Computed values

compound & system & method & remark & result \\
\hline
HfO$_2$ (polar orthorhombic, No. 29) doped with Y and Mo on 6.25% and 3.12% of the cation sites respectively & stress-free, one Hf$_{29}$Y$_2$MoO$_{64}$ SQS, homogeneous ferroelectric reversal along the tetragonal-mediated path & DFT (PBEsol) & not checked against measurements & ΔE between final and initial polarization states, E$_{final}$ − E$_{initial}$, with dopants kept on their original sites -6.2 meV per formula unit; half the switched polarization along c 53.4 μC/cm2 \\
amorphous InGaZnO4 & one N2 molecule, at one cell's bottleneck, centred 0.66 Å from the nearest atom of the undisturbed glass, closest contact N to Zn 2.24 Å, at the transition state & r2SCAN+rVV10 & a learned potential made the glass; bonds of the glass change; one of the path's saddles is unconfirmed, so the barrier may be too low; a lower path may be missing & QTAIM charge of the molecule -0.14 e; bond length of the molecule 1.118 Å; greatest distance moved by any atom of the glass 2.06 Å; strain energy E$_{strain}$ of the host glass 2.85 eV; locked-in strain energy following removal of the guest species 0.10 eV \\